Calculated properties

Q: What does LDA on r2SCAN+rVV10 geometries give for a freestanding (-111)-oriented monoclinic Hf₀.₅Zr₀.₅O₂ (P21/c) thin film with a thickness of 6 cation layers (Hf and Zr in alternate planes, bare, doped with 2 Y for Hf and 1 O vacancy per 44 Å² cell, dopants in the second cation layer) (remark: the same calculation in r2SCAN+rVV10 missed its lab check; includes a move of the O vacancy to the surface)?
A: The E_seg(Y) relative to the slab's central layers (negative means segregation is preferred) is -0.587 eV per Y.

Q: What does LDA on r2SCAN+rVV10 geometries give for a free-standing (101) film of 6 cation layers cut from tetragonal (P42/nmc) ZrO2 (indexed on a 3.6 × 3.6 × 5.2 Å cell, 1×2 cell, bare, doped with 2 Y for Zr and 1 O vacancy per 91 Å² cell, dopants in the outermost cation layer) (remark: the same calculation in r2SCAN+rVV10 missed its lab check)?
A: The E_seg(Y) relative to the slab's central layers (negative means segregation is preferred) is -0.796 eV per Y.

Q: What does r2SCAN+rVV10 give for a free-standing (100) film of 6 cation layers cut from polar orthorhombic (Pca21) HfO2 (polar axis c, 1×2 cell, bare, doped with 2 Y for Hf and 1 O vacancy per 51 Å² cell, dopants in the outermost cation layer) (remark: this method missed its lab check; the doped film is only metastable; the doped film is only metastable with the dopants in the middle)?
A: The E_seg(Y) relative to the slab's central layers (negative means segregation is preferred) is -0.665 eV per Y.